Computed values

1. w-aluminum nitride, (Zr$_\text{Al}$ + Mg$_\text{Al}$) complex, charge +1, spin 1/2, about Cs symmetry, nucleus: Al with 4 N at 1.89 to 1.90 Å, 2.85 Å from the atom with the most spin: DD-PBE0 on HSE06 geometries (remark: rough, as it's sensitive to the k-mesh; the isotropic part lacks core polarization) ²⁷Al Fermi contact coupling A$_{iso}$ 9.08 MHz, b(²⁷Al) = (A$_∥$ − A$_{iso}$)/2 0.45 MHz
2. alpha-Al2O3 in R-3c, Ca on Al's site next to F on O's site, charge +2, spin 1, about C1 symmetry, nucleus: Al with 6 O at 1.80 to 2.13 Å, 6.47 Å from the atom with the most spin: DD-PBE0 on HSE06 geometries (remark: the isotropic part lacks core polarization) ²⁷Al Fermi contact coupling A$_{iso}$ -13.8 MHz, b(²⁷Al) = (A$_∥$ − A$_{iso}$)/2 0.35 MHz